Simulation summary

As measured, CoTiO3 (R-3) has a formation enthalpy of -2.5027 eV/atom (298 K). According to r²SCAN+D4, cobalt titanate (R-3, no. 148) has a formation energy of -2.51 eV/atom.
At the HSE06+D3 level, NbAu₂ (P6/mmm, no. 191) shows a formation energy of -0.17 eV/atom.
In experiments on CuCl2 (C2/m), the formation enthalpy is -218 kJ/mol (298 K). According to GGA-PBEsol, tolbachite (CuCl2) (C2/m) has a formation energy of -0.56 eV/atom.
According to HSE, Eu₂ZnGe₂OS₆ (P-42₁m, no. 113) has a formation energy of -1.37 eV/atom.